First-principles data

| Crystal | Symmetry | Case | Theory | Remark | Result |
|---|---|---|---|---|---|
| Cu2SiSe3 | Cmc21 | electrons | r²SCAN + spin-orbit coupling | The undoped crystal's own electrons and holes change the coefficient by 10 μV/K or more up to 10¹⁸ per cm³ at 900 K, and the second set's often at heavier doping and lower temperature too. Those values hang on the gap, and on giving electrons and holes the same relaxation time. r2SCAN usually makes a gap too narrow. HSE06 gives these bands a gap of 1.68 eV | (PF/τ)_max (300 K, abs(S) ≥ 100 μV/K) 11 ×10¹⁰ W/(m K² s) |
| CdZn2Te3 | Cc | electrons | HSE06 + spin-orbit coupling | - | maximum PF/τ at 300 K 1.3 ×10¹⁰ W/(m K² s); maximum PF/τ at 600 K 4.1 ×10¹⁰ W/(m K² s); maximum PF/τ at 900 K 15 ×10¹⁰ W/(m K² s) |
| Ag2SeSiTe2 | Cmc21 | electron transport | HSE06 + spin-orbit coupling | - | maximum PF/τ at 300 K 6.9 ×10¹⁰ W/(m K² s); maximum PF/τ at 600 K 15 ×10¹⁰ W/(m K² s); maximum PF/τ at 900 K 21 ×10¹⁰ W/(m K² s) |
| AgFSeSr | P4/nmm | hole transport | HSE06 + spin-orbit coupling | - | maximum PF/τ at 300 K 8.4 ×10¹⁰ W/(m K² s); maximum PF/τ at 600 K 24 ×10¹⁰ W/(m K² s); maximum PF/τ at 900 K 39 ×10¹⁰ W/(m K² s) |
| sodalite-type tetracalcium trialuminate | - | electron transport | HSE06 + spin-orbit coupling | - | maximum PF/τ at 300 K 2.9 ×10¹⁰ W/(m K² s); maximum PF/τ at 600 K 8.0 ×10¹⁰ W/(m K² s); maximum PF/τ at 900 K 14 ×10¹⁰ W/(m K² s) |
| ScSiSe3 | R-3 | holes | HSE06 + spin-orbit coupling | - | maximum PF/τ at 300 K 22 ×10¹⁰ W/(m K² s); maximum PF/τ at 600 K 31 ×10¹⁰ W/(m K² s); maximum PF/τ at 900 K 32 ×10¹⁰ W/(m K² s) |
| calcium hafnate | R-3 | electron transport | HSE06 + spin-orbit coupling | - | maximum PF/τ at 300 K 18 ×10¹⁰ W/(m K² s); maximum PF/τ at 600 K 39 ×10¹⁰ W/(m K² s); maximum PF/τ at 900 K 56 ×10¹⁰ W/(m K² s) |
| ordered Mg0.5Hg0.5Te | Pmn21 | electron transport | HSE06 + spin-orbit coupling | - | maximum PF/τ at 300 K 1.3 ×10¹⁰ W/(m K² s); maximum PF/τ at 600 K 3.5 ×10¹⁰ W/(m K² s); maximum PF/τ at 900 K 6.2 ×10¹⁰ W/(m K² s) |
| InO3Rh perovskite | - | electron transport | HSE06 + spin-orbit coupling | - | (PF/τ)_max (300 K, abs(S) ≥ 100 μV/K) 2.8 ×10¹⁰ W/(m K² s) |
| Ag2F2O5P2 | C2/c | hole transport | HSE06 + spin-orbit coupling | - | maximum PF/τ at 300 K 9.1 ×10¹⁰ W/(m K² s); maximum PF/τ at 600 K 13 ×10¹⁰ W/(m K² s); maximum PF/τ at 900 K 13 ×10¹⁰ W/(m K² s) |
| BaPtAs | P213 | holes | HSE06 + spin-orbit coupling | - | maximum PF/τ at 300 K 3.6 ×10¹⁰ W/(m K² s); maximum PF/τ at 600 K 4.1 ×10¹⁰ W/(m K² s); maximum PF/τ at 900 K 1.3 ×10¹⁰ W/(m K² s) |
| yttrium gallium oxide (Y3GaO6) | Cmc21 | electron transport | HSE06 + spin-orbit coupling | - | maximum PF/τ at 300 K 2.8 ×10¹⁰ W/(m K² s); maximum PF/τ at 600 K 7.5 ×10¹⁰ W/(m K² s); maximum PF/τ at 900 K 13 ×10¹⁰ W/(m K² s) |